[r²SCAN] TaTiPt10 (Pmmm, #47): volume per atom = 15.4 A^3/atom
[PET-OMat-S (machine-learned potential)] Cs2Rb2Cu2PAs (Pm, #6): formation energy = -0.30 eV per atom
[r2SCAN+rVV10] SnZnSeTe (P63mc, #186): lattice parameter a = 4.063 angstrom, c lattice constant = 16.68 angstrom, ρ = 5.442 g/cm^3, avg. NN distance r_NN = 2.629 angstrom
[HSE] Ca2TaO3 (Immm, #71), at 8 gigapascals: theoretical E_gap = 0.00 eV
[HSE06+D3] antimony telluride (P-3m1, #164), uniaxially strained by +1% along [1-100]: lattice parameter a = 4.272 angstrom, c lattice constant = 10.55 angstrom, ρ = 6.276 g/cm^3, avg. NN distance r_NN = 3.011 angstrom, shortest center-to-vertex distance in the Te coordination polyhedron = 2.976 angstrom, longest Te–X distance (X = first-shell neighbor) = 3.149 angstrom; vs measured: unstrained Sb2Te3 (R-3m): density = 6.52 g/cm³
[HSE06+D3] MgAu2F12 (P-4m2): ρ = 4.598 g/cm^3, avg. NN distance r_NN = 1.931 angstrom, lattice parameter a = 5.956 angstrom, c lattice constant = 6.580 angstrom, mean Mg-site bond distance (CN = 8) = 2.324 angstrom
[DD-RSH-CAM] ZnTiF6 (P-31c): theoretical smallest direct gap = 10.38 eV
[PET-OMat-S (machine-learned potential)] Nb3Ru2Mo2 (R-3m, #166): C44 = 84.07 GPa, ν_VRH = 0.337, longitudinal acoustic velocity (polycrystalline average) = 5.758 km/s, transverse sound velocity v_t of the polycrystalline aggregate = 2.857 km/s, Debye temperature from elastic constants = 377.1 K
[revTPSS] Na5CuN2 (I4/mmm, #139): density of states within about 0.2 eV of the Fermi energy = 0.429 states/eV per atom
[HSEsol] Ga4Al3In3P4Sb6 (Cm), at 3 GPa: theoretical smallest direct gap = 0.696 eV
[EAM (force field)] Mo7Ni (P2/m, #10) (remark: without LO-TO splitting): ω_max(Γ) = 296 1/cm
[r²SCAN] Ga4AlSb5 (Cm, #8), biaxial ε_∥ = +0.8%, (11-20) plane: lattice parameter a = 7.590 angstrom, cell length b = 4.329 angstrom, c lattice constant = 18.04 angstrom, ρ = 5.177 g/cm^3, avg. NN distance r_NN = 2.666 angstrom, shortest center-to-vertex distance in the Ga coordination polyhedron = 2.664 angstrom